According to rev-vdW-DF2, ZrF3 adsorbate on the Si-terminated (021) surface of ZrSi2 (axis setting c < a < b) has an adsorption-induced change in zero-point energy of 0.04 eV, a net atoms-in-molecules (AIM) charge of the adsorbate of -0.01 e, an adsorbate-induced work function change, one adsorbate per 0.92 nm² of 0.19 eV and a highest adsorbate normal-mode frequency (harmonic approximation) of 636 1/cm.

At the hybrid DFT (HSE06) level, a Co atom occupying an Y lattice site (Co(Y)) in C-type Y2O3 (charge +2, spin 3, on the Y site with 6 O at a mean 2.28 Å, about C1 symmetry, nucleus: O with 1 Co at 1.83 Å and 3 Y at 2.40 to 2.46 Å, 1.83 Å from the atom with the most spin) (remark: a lower, rearranged state exists) shows a p-projected spin magnetization within the atom's PAW sphere of 0.315 electrons.

According to LAK on r²SCAN geometries, F-43m InSb containing 9.0×10²⁰ cm⁻³ of C_Sb defects (6.25% of Sb sites) (neutral dopants in a periodic supercell, lattice constants fixed at the undoped r2SCAN+rVV10 values, without SOC) (remark: the same calculation in HSE06 missed its lab check) has a theoretical host band gap change from the same number of free holes alone (jellium countercharge, no dopant atoms) of -0.004 eV, an upward shift of the absorption onset energy (pristine host, same hole density, uniform neutralising background) of 0.595 eV, a m*_opt (undoped host + jellium, same hole concentration) of 0.408 mₑ and an unscreened plasma energy of the undoped host at the same hole concentration with a jellium background of 1.75 eV.

According to B2GP-PLYP-D3(BJ)//ωB97X-D3(BJ), the gas-phase dissociative ionization e⁻ + NbF4(NEtMe) → NbF4 + NEtMe⁺ (rearranged) + 2 e⁻ (remark: not checked against measurements) has a 0 K thermochemical threshold energy of 8.41 eV.

According to optB88-vdW//rev-vdW-DF2, Si(CH3)3(OC(CH3)(CHC(CH3)(O)))* → acac* + Si(CH3)3* on Ni(111) (acac: acetylacetonate) (remark: the same calculation in rev-vdW-DF2 missed its lab check) has an activation barrier relative to the adsorbed reactant of 1.17 eV and an apparent activation energy relative to the gas-phase reactant of -0.83 eV.

At the r²SCAN on r²SCAN+rVV10 geometries level, WS2 (2H polytype, P63/mmc) containing 7.7×10²⁰ C atoms per cm³ on 2.08% of its S lattice sites (bulk layered host at its undoped r2SCAN+rVV10 lattice constants, regularly spaced neutral dopants, without spin-orbit effects) (remark: not checked against measurements; one dopant per cell can't show mixed charge states) shows a number of mobile carriers per dopant in the bands of the host of 0.00.

At the DFT (r2SCAN) level, Ca impurity in TiSi (No. 62) (chemical-potential range limited by precipitation of the pure elements or by vacancies forming spontaneously, without other compounds as competing phases) (remark: this method missed its lab check; this route is in doubt) shows an activation energy for Si-vacancy-mediated diffusion at equilibrium under Ti-rich conditions, referenced to the most stable site of 3.32 eV and an equilibrium activation energy for diffusion by the Si vacancy mechanism, relative to its most stable site (Si-rich limit) of 8.15 eV.

At the DFT (r2SCAN) level, an O atom (bonded to 3 In and 1 Zn; 3.24 Å from the defect) at an O vacancy (charge 0; the missing O was bonded to 2 In and 2 Zn; nearest metals In at 1.2 Å, Zn at 2.0 Å, In at 2.5 Å, Zn at 2.7 Å and Zn at 3.6 Å) in non-crystalline In-Zn oxide of metal composition In:Zn = 1:5 (remark: such values missed their lab check; a learned potential made the glass) shows a nuclear quadrupole coupling constant C_Q of ¹⁷O of -2.45 MHz and an electric field gradient asymmetry parameter of 0.88.

At the DFT (r2SCAN) level, a Zn atom (bonded to 4 O; 3.78 Å from the defect) at an O vacancy holding one H (charge -1; as H on metal; the missing O was bonded to 2 In and 2 Zn; nearest metals Zn at 1.7 Å, Zn at 2.0 Å, In at 2.3 Å, In at 2.4 Å and Ga at 3.5 Å) in amorphous indium gallium zinc oxide with an atomic ratio of In:Ga:Zn = 5:1:3 (remark: such values missed their lab check; a learned potential made the glass; it may ionize in a larger cell; metals trap two of the electrons, and in HSE06 such forms are almost never as stable as charge +1) shows a zinc-67 quadrupolar coupling C_Q of -34.3 MHz and an electric field gradient asymmetry parameter of 0.50.

According to r²SCAN molecular dynamics, the recoil ejection of O from the surface of monoclinic HfO2(001), bare and reconstructed (momentum imparted along the outward normal to O lying 2.13 Å below the uppermost atom and held to the surface by 4 O-Hf bonds, 1.06 nm² surface cell at 0 K) (remark: not checked against measurements; it probably has to squeeze past another atom; from the kinematics of one elastic head-on hit from behind, so not a sputtering threshold) has an E_min for He ions to deliver the threshold recoil of 21.1 eV, an E_min for Ne ions to deliver the threshold recoil of 13.7 eV, an E_min for Ar ions to deliver the threshold recoil of 16.6 eV, an E_min for Kr ions to deliver the threshold recoil of 25.1 eV, an E_min for Xe ions to deliver the threshold recoil of 34.9 eV and a minimum incident electron energy to transfer the threshold recoil energy of 90.6 keV.

According to DFT (r2SCAN), the NbOI2-type NbOBr2 monolayer (under -1% biaxial strain, relaxed from a polar initial structure) (remark: not checked against measurements) has a 2D stress along the axis of the metal–oxygen chains, tensile taken as positive of -1.22 N/m and an in-plane 2D stress along the halogen-bridged direction (positive = tensile) of -0.80 N/m.

According to harmonic transition-state theory on rev-vdW-DF2, the reaction TaNI4* + H* → TaNI3* + HI* on N-terminated ε-TaN(10-11) (remark: this method missed its lab check on barriers; the path's real top is probably higher; only an estimate, as no saddle converged) has a lg(k_rev/s⁻¹) at 300 °C, site-normalised, unit coverages of 1.0.

According to PBE0-D3(BJ)//ωB97X-D3(BJ), gas-phase abstraction from Zn(CH3)2 by NH2 to form Zn(CH2)(CH3) and NH3 (remark: the same calculation in ωB97M-V missed its lab check on activation energies) has an enthalpy of the doublet transition state relative to the separated reactants at 298 K of 15.7 kJ/mol.

According to hybrid DFT (HSE06), a complex of a vacancy on the F sublattice and a La atom occupying a Ca lattice site (V(F)–La(Ca)) in cubic CaF2 (lowest-energy structure taken separately for each charge) (remark: the supercell may bias an open shell's anisotropy; not checked against measurements) has a P_min (q = -1, EF at VBM), lowest principal value of the elastic dipole tensor Pij (P > 0 for expansion) of 9.8 eV, an elastic dipole tensor, middle principal component, q = -1, EF at VBM, positive if the defect expands the lattice of 10.0 eV and a largest principal value of the elastic dipole tensor in charge state -1 with the Fermi level at the VBM (positive for lattice expansion) of 10.5 eV.

At the DFT (r2SCAN) level, a Ga atom (neighbours O at 1.83, 1.87, 1.88 and 1.90 Å; nearest metal In at 3.11 Å; 6.9 Å from the defect) at an O vacancy holding one H (charge 0; as H on metal; the missing O was bonded to 1 In and 2 Ga; nearest metals Ga at 1.7 Å, Ga at 2.1 Å, In at 3.0 Å, Ga at 3.2 Å and Ga at 3.3 Å) in amorphous In-Ga-Zn oxide (In:Ga:Zn = 1:4:1) (remark: a learned potential made the glass; it may ionize in a larger cell; this form is never the stable one in HSE06) shows a site-projected s spin magnetisation (PAW sphere) of 0.006 electrons, a p-projected spin density integrated over the atomic PAW sphere of 0.003 electrons and a d-orbital spin population in the atom's PAW sphere of 0.001 electrons.

At the r²SCAN+rVV10 level, a lone W adatom on the Ge-alloyed Cu(100) surface, with Ge in 25% of top-layer sites (remark: not checked against measurements; the adatom is metastable, as it's lower once it enters or rearranges the surface; it may sink or react before it hops; a lower route may have been missed; functionals disagree on its spin; the added element's arrangement is assumed) shows an activation energy for adatom hopping along the easiest direction of 0.743 eV and an energy barrier for the exchange mechanism with a surface atom of 0.190 eV.